tetragonal CsRb2MnO4 [I-42m] by DFT-HSE06 → sizes of the largest moments within atomic spheres (Mn) 1.59 μB